| Compound | Case | Functional | Remark | Quadrupole coupling C_Q of ⁷¹Ga [MHz] | Field-gradient asymmetry η |
|---|---|---|---|---|---|
| amorphous Ga2O3 | Ga atom (bonded to 5 O; 3.38 Å from the defect) at an O vacancy holding one H (charge -1; as H on metal; the missing O was bonded to 3 Ga; nearest metals Ga at 1.4 Å, Ga at 1.5 Å, Ga at 2.6 Å, Ga at 2.8 Å and Ga at 3.4 Å) | DFT-r2SCAN | such values missed their lab check; a learned potential made the glass; the structure isn't a minimum in HSE06; metals trap two of the electrons | -11.0 | 0.84 |